Ga5IrTi (No. 123), Hg incorporated on the Ga sublattice (11-fold site), 1 of 20 replaced by DFT-PBEsol => D(E) averaged from about 0.4 eV below to about 0.4 eV above EF 0.409 states/eV per atom
BaAsF (No. 63), (110) surface, d_slab = 8.5 Å by hybrid DFT (HSE06) (remark: doubtful) => vacuum work function 2.05 eV
AlPt2Sc3 (No. 71), (100) surface, d_slab = 7.1 Å by vdW-DF3-opt1 => calculated band-gap energy 0.00 eV
LaRb3Cl6 (No. 12) by DFT-PBEsol => frequency of the lowest Γ-point optical mode (negative values denote imaginary frequencies) -25.38 cm⁻¹
Zn6AuMn (No. 123), Ag incorporated on the Zn sublattice (next to 4 Mn and 8 Zn), 16.7% Ag substitution by PBEsol+DMFT => largest long-lived d-shell local moment in the paramagnetic state 3.137 Bohr magnetons, largest equal-time local magnetic moment of any d shell 3.320 Bohr magnetons
CuAu11Sr (No. 2), neutral Au vacancy (next to 8 Au and 2 Cu), 26-atom supercell, referenced to the pure elements by r²SCAN+SOC (remark: doubtful: it includes the strain energy of another functional's geometry) => E_f 0.98 eV
Ga6InP5As2 (No. 160), neutral Ga vacancy (site 3 of 6), 42-atom supercell by DFT (LDA) (remark: doubtful) => net spin magnetisation per cell 0.001 Bohr magnetons, maximum site-projected spin moment 0.000 Bohr magnetons
CaH2CdO2Cl2 (No. 156), neutral Ca on the Cd site, 32-atom supercell, referenced to the pure elements by PET-OMat-S (machine-learned potential) => E_f -4.19 eV
indium phosphide, (110)-cut slab, ~10 Å thick by hybrid DFT (HSE06) => electron affinity 3.95 eV
Hf2ZnIn (P4/mmm), (110) surface, 10.7 Å film by DFT (r2SCAN) => average distance from each atom to its closest neighbor 2.915 Å, distance between the top and bottom atomic planes of the slab 9.077 Å, shortest interatomic distance 2.846 Å
RhRuSrP2 (No. 119) by DFT (LDA) (remark: doubtful: it includes the strain energy of another functional's geometry) => E_f -1.02 eV atom⁻¹
Mo4Nb5 (No. 139), (110) surface, d_slab = 20.4 Å by DFT-PBEsol => D(E) averaged from about 0.2 eV below to about 0.2 eV above EF 0.775 states/eV per atom
AlPd5Nb (No. 123), neutral Pd on the Al site, 28-atom supercell, referenced to the pure elements by DFT-PBEsol => E_f 2.46 eV
CrAgTe2 (No. 166), (11-20) surface, d_slab = 7.9 Å by DFT (r2SCAN) => electron affinity 5.04 eV
Cu4CdBaO6 (No. 12) by DFT (r2SCAN) => mean bond length at the Ba site for 8-fold coordination 2.705 Å, mean bond length at the Cd site for 8-fold coordination 2.583 Å
WTaO4 (No. 31), (100) surface, d_slab = 5.5 Å by hybrid DFT (HSE06) => electron affinity 3.54 eV
InSb2Te4, neutral Te on the In site in a sheet, 28-atom supercell by DFT (r2SCAN) => vacuum work function 4.63 eV
SnPd7Sb2 (No. 139), neutral Pd interstitial, 30-atom supercell by SOGGA => D(E) averaged from about 0.4 eV below to about 0.4 eV above EF 0.386 states/eV per atom
Hf12ZrAl3 (P4/mmm), neutral Hf-on-Al antisite (site 2 of 2), 32-atom cell, from the pure elements by DFT (r2SCAN) => E_f 1.62 eV
In4Se3S, sheet by DFT (r2SCAN) (remark: doubtful) => electron affinity 4.26 eV
Au3Pt (No. 25), Co incorporated on the Pt sublattice, 1 of 8 replaced by vdW-DF-cx => D(E) averaged from about 0.4 eV below to about 0.4 eV above EF 0.524 states/eV per atom, degree of spin polarisation around EF -21.15 %, net spin magnetisation per cell 1.993 Bohr magnetons, maximum site-projected spin moment 1.921 Bohr magnetons
Ag3Ti2 (No. 129) by PBEsol+SOC => D(E) averaged from about 0.2 eV below to about 0.2 eV above EF 0.546 states/eV per atom, maximum site-projected spin moment 0.438 Bohr magnetons, maximum magnitude of the site-projected orbital moment 0.008 Bohr magnetons
TaWSSe3 (Cm), Br substituting for Se (site 1 of 6), 1 in 12 by SevenNet-l3i5 (machine-learned potential) (remark: doubtful: it includes the strain energy of another functional's geometry) => ΔE_sub 0.06 eV
Ni4Ta3 (No. 139), (100) surface, d_slab = 7.8 Å by hybrid DFT (HSE06) => calculated band-gap energy 0.00 eV